When Sr2PtAgSn2 (Pmc21) is calculated with r²SCAN, the field gradient Vzz (Ag) is 5.42 ×10²¹ V/m² and the field gradient's asymmetry (Ag) is 0.15.

When YAgO (P4/nmm) is calculated with r²SCAN, the electrons per atom (filled shells, Ag 4d) is 9.8, the band centre from the Fermi level (filled shells, Ag 4d) is -4.92 eV, the electrons per atom (filled shells, Y 4d) is 1.4, the band centre from the Fermi level (filled shells, Y 4d) is -4.65 eV, the electrons per atom (filled shells, O 2p) is 4.9 and the band centre from the Fermi level (filled shells, O 2p) is -5.20 eV.